DFT results

Compound, Space group, Case, Functional, Result
monoclinic As1 Ga2 In1 Sb2, Pm, "point defect Si(As) (next to 4 Ga), 1/4 substitution", GGA-PBEsol, calculated gap between filled and empty levels 0.000 eV
KCaSbI6, P312, "(11-20) surface, 7.8 Å film", r²SCAN, surface energy 0.2 J/m²
cubic P1 V3, Pm-3n, "point defect Se(P), 1/8 substitution", r²SCAN, substitution energy 1.4 eV
SrSnO3, Cmcm, "(110) surface, 6.1 Å film", r2SCAN+D3(BJ), surface energy 1.4 J/m²